Simulation summary

Rh(111) with adsorbed RuO4 and no other surface species or termination layer, intact molecule, surface coverage 1.01 nm^-2; r²SCAN+rVV10 (remark: partly dissociated, with a bond stretched by over 18%; at best metastable, as a reacted form is lower in r2SCAN+rVV10); net Bader charge on the adsorbate -1.58 e; work function change on adsorption 0.43 eV
O3 adsorbed on amorphous SiO2 with 2.1 OSiMe3 and 2.1 OH per nm², intact molecule, surface coverage 0.69 nm^-2; r²SCAN+rVV10 (remark: one small patch, and a learned potential made the glass; the surface is metastable, as it has a lower form; at best metastable, as a reacted form is lower in r2SCAN+rVV10); net Bader charge on the adsorbate -0.03 e; vacuum level shift on adsorption -0.04 eV
SiMe3(NMe2) adsorbed on Mo(110), with half a layer of O in threefold hollows (2×1), coverage 0.89 per nm², intact; r²SCAN+rVV10; net Bader charge on the adsorbate 0.10 e; work function change on adsorption -0.98 eV
HF on N-precovered Ir(211) (3.7 N/nm²), cell cross-section 1.09 nm^2; rev-vdW-DF2; net Bader charge on the adsorbate -0.03 e; work function change on adsorption 0.08 eV; highest harmonic wavenumber of the adsorbate 3489 cm-1
atomic H adsorbed on Ru(10-15) precovered with 1.8 PhEt per nm², 1.69 nm² cell, PhEt: ethylbenzene; rev-vdW-DF2; net Bader charge on the adsorbate -0.30 e; work function change on adsorption 0.02 eV; highest harmonic wavenumber of the adsorbate 1230 cm-1
atomic F adsorbed on bare α-Al2O3(1-102), coverage 0.82 per nm²; r²SCAN+rVV10 (remark: the gap nearly closes, so it's sensitive to the cell and method); net Bader charge on the adsorbate -0.89 e; vacuum level shift on adsorption 0.61 eV; magnitude of the adsorbate's Hirshfeld spin moment 0.00 μB
H2Se adsorbed on TiN(111), with a full layer of NH in the places of the next N, coverage 1.08 per nm², intact; r²SCAN+rVV10 (remark: an idealized termination); net Bader charge on the adsorbate -0.01 e; work function change on adsorption 0.39 eV